Calculated properties

orthorhombic B$_{2}$GdRu$_{2}$ in Fddd
functional: HSEsol
theoretical band gap: 0.00 eV

Hf2ZrCoCu2Al3 in Amm2, (110) surface, 7.5 Å film
functional: HSE06 hybrid DFT
theoretical band gap: 0.00 eV

hexagonal AcAt$_{3}$(0001) surface in P6$_{3}$/m, 4.9 Å thick film
functional: DFT (PBEsol)
theoretical band gap: 3.14 eV

tetragonal O$_{2}$Sc$_{2}$Sn in I4/mmm
functional: DFT (PBEsol)
theoretical band gap: 0.00 eV

hexagonal AlGdPd(10$\bar{1}$0) surface in P$\bar{6}$2m, 6.2 Å thick film
functional: HSE06 hybrid DFT
theoretical band gap: 0.00 eV

Au$_{4}$BiPd$_{4}$, thin (100)-oriented layer, around 9 Å in thickness, indices relative to the ordered structure's axes, outermost Au exchanged for Li
functional: HISS
theoretical band gap: 0.00 eV

MnPt4CoNi3 in Imm2
functional: DFT (PBEsol)
theoretical band gap: 0.00 eV

hexagonal ordered In$_{0.5}$Ga$_{0.5}$Se$_{0.5}$Te$_{0.5}$ in P6$_{3}$mc, nanosheet, thickness of 2 layers
functional: r2SCAN+rVV10
theoretical band gap: 1.44 eV

orthorhombic B$_{2}$C$_{2}$Mg(001) surface in Pnnm, 5.5 Å thick film
functional: HSE06 hybrid DFT
theoretical band gap: 1.95 eV

ScCuSe2 in P3m1, (11-20) surface, 7.8 Å film
functional: HSE06 hybrid DFT
theoretical band gap: 2.32 eV

monoclinic ordered MoSSe$_{0.5}$Te$_{0.5}$ in Pm, nanosheet, thickness of 2 layers
functional: HSE06+D3(BJ)
theoretical band gap: 1.19 eV

monoclinic GeNiY$_{2}$(010) surface in P2$_{1}$/m, 8.2 Å thick film
functional: r2SCAN meta-GGA
theoretical band gap: 0.00 eV

tetragonal Al$_{8}$Rh(100) surface in I4/mmm, 4.2 Å thick film
functional: WC
theoretical band gap: 0.00 eV

zircon-type yttrium orthovanadate
functional: DFT-LDA
theoretical band gap: 2.91 eV
measured: band gap = 3.5 eV

CsAuC2 in P4/mmm, (110) surface, 13.4 Å film
functional: DFT (PBEsol)
theoretical band gap: 1.63 eV

monoclinic AuCoCu$_{4}$Sn$_{6}$(100) surface in C2/m, 18.7 Å thick film
functional: HSE06 hybrid DFT
theoretical band gap: 0.00 eV